Relaxed structures from a DFT study of Li on Ga's site next to P on N's site in GaN (P63mc)

They can include metastable forms, forms that only their symmetry keeps from distorting, and reference structures, such as a clean host or a free molecule. Many lattices were held, and may come from another functional. Learned potentials proposed many of the starting structures, and made any amorphous part.

A supercell with the defect (77 Ga, 1 Li, 77 N and 1 P atoms, charge -1, net moment 1 μB), relaxed in HSE06:
156
Lattice="11.1438 -2.7574 5.1846 -1.592 -8.2721 10.3692 6.3679 -5.5148 -10.3692" pbc="T T T"
N 8.004 -6.509 -8.416
Ga 6.364 -7.346 -7.785
N 9.55 -7.361 -5.824
N 12.711 -7.353 -5.824
N 6.363 -7.347 -5.829
N 4.748 -4.61 -5.811
Ga 6.372 -9.187 -5.191
Ga 4.768 -6.45 -5.177
Ga 7.959 -6.449 -5.18
Ga 11.138 -6.436 -5.186
N 6.364 -3.679 -3.266
N 15.87 -9.264 -3.231
N 6.384 -9.181 -3.249
N 9.548 -9.192 -3.228
N 12.719 -9.2 -3.23
N 4.774 -6.439 -3.229
N 7.951 -6.432 -3.232
N 11.105 -6.431 -3.232
N 14.234 -6.434 -3.23
N 3.183 -3.677 -3.229
Ga 14.293 -10.155 -2.594
Ga 4.785 -10.075 -2.583
Ga 7.955 -10.113 -2.585
Ga 11.133 -10.117 -2.59
Ga 15.733 -7.456 -2.57
Ga 6.366 -7.355 -2.583
Ga 9.532 -7.355 -2.588
Ga 12.676 -7.359 -2.591
Ga 4.779 -4.598 -2.603
Ga 7.955 -4.591 -2.607
N 6.473 -12.925 -0.683
N 4.781 -9.992 -0.681
N 7.966 -4.585 -0.654
Li 4.781 -11.947 -0.65
N 7.966 -10.109 -0.634
N 11.144 -10.11 -0.636
N 14.318 -10.116 -0.639
N 9.552 -7.352 -0.635
N 12.724 -7.354 -0.635
N 3.169 -7.327 -0.636
N 6.387 -7.33 -0.637
N 4.787 -4.599 -0.649
N 11.146 -4.597 -0.647
N 3.2 -1.862 -0.639
Ga 7.951 -11.965 -0.011
Ga 11.157 -11.95 0.002
Ga 14.328 -11.953 -0.001
Ga 3.208 -9.194 -0.01
Ga 6.353 -9.195 -0.009
Ga 9.547 -9.194 0.003
Ga 12.731 -9.192 0.004
Ga 4.78 -6.439 -0.009
Ga 7.965 -6.42 -0.003
Ga 11.138 -6.431 0.005
Ga 14.311 -6.428 0.007
Ga 3.193 -3.685 -0.008
Ga 6.372 -3.676 -0.005
Ga 1.601 -0.9 -0.012
P 4.774 -11.949 1.721
N 14.329 -11.939 1.939
N 3.2 -3.704 1.948
N 6.379 -3.674 1.949
N 9.562 -3.68 1.933
N 9.566 -14.713 1.951
N 8.053 -11.949 1.956
N 11.183 -11.943 1.955
N 9.561 -9.186 1.958
N 12.737 -9.184 1.955
N 3.141 -9.113 1.954
N 6.415 -9.117 1.956
N 1.568 -6.407 1.953
N 4.783 -6.426 1.951
N 7.984 -6.406 1.95
N 11.147 -6.429 1.956
Ga 6.553 -12.971 2.611
Ga 9.614 -12.873 2.593
Ga 12.762 -12.87 2.599
Ga 7.965 -10.11 2.587
Ga 11.15 -10.108 2.594
Ga 14.325 -10.11 2.602
Ga 4.777 -9.899 2.613
Ga 3.162 -7.3 2.588
Ga 6.397 -7.305 2.591
Ga 9.558 -7.348 2.592
Ga 12.735 -7.349 2.596
Ga 1.586 -4.579 2.587
Ga 4.792 -4.598 2.592
Ga 7.977 -4.579 2.599
Ga 11.147 -4.587 2.596
Ga 3.218 -1.881 2.589
Ga 6.381 -1.838 2.596
N 14.232 -15.677 4.501
N 1.594 -10.11 4.542
N 7.96 -10.11 4.546
N 11.142 -10.11 4.548
N 6.367 -7.35 4.547
N 9.553 -7.354 4.547
N 3.182 -7.341 4.543
N 12.731 -7.345 4.547
N 1.594 -4.588 4.538
N 4.776 -4.597 4.546
N 7.95 -4.615 4.548
N 11.144 -4.593 4.548
N 6.394 -12.88 4.556
N 9.563 -12.868 4.55
N 12.74 -12.865 4.552
N 4.773 -10.082 4.557
Ga 4.774 -11.95 5.134
Ga 12.751 -14.72 5.174
Ga 11.158 -11.95 5.188
Ga 7.977 -11.943 5.189
Ga 3.171 -9.177 5.19
Ga 6.377 -9.185 5.19
Ga 9.554 -9.19 5.182
Ga 12.73 -9.181 5.183
Ga 1.592 -6.424 5.181
Ga 4.777 -6.432 5.185
Ga 7.96 -6.436 5.185
Ga 11.142 -6.42 5.183
Ga 3.186 -3.68 5.188
Ga 6.373 -3.674 5.179
Ga 9.548 -3.652 5.173
N 7.96 -11.943 7.139
N 11.138 -11.943 7.142
N 3.179 -9.189 7.139
N 6.365 -9.201 7.139
N 9.548 -9.192 7.136
N 7.947 -6.467 7.138
N 1.606 -6.426 7.123
N 4.775 -6.438 7.137
N 11.136 -6.431 7.138
Ga 9.549 -12.867 7.773
Ga 12.736 -12.866 7.77
Ga 1.59 -10.111 7.785
Ga 4.769 -10.119 7.764
Ga 7.962 -10.107 7.781
Ga 11.138 -10.106 7.779
Ga 0.032 -7.369 7.784
Ga 3.183 -7.351 7.786
Ga 6.357 -7.367 7.776
Ga 9.552 -7.357 7.778
N 4.781 -10.115 9.718
N 7.968 -10.104 9.732
N 11.143 -10.106 9.733
N 3.217 -7.353 9.732
N 6.376 -7.356 9.724
N 9.556 -7.354 9.732
Ga 7.964 -11.946 10.36
Ga 11.143 -11.949 10.362
Ga 3.186 -9.191 10.361
Ga 6.366 -9.192 10.362
Ga 9.555 -9.188 10.396
N 11.148 -11.962 12.304
N 6.364 -9.184 12.304
N 9.56 -9.187 12.351
Ga 7.942 -10.12 12.967
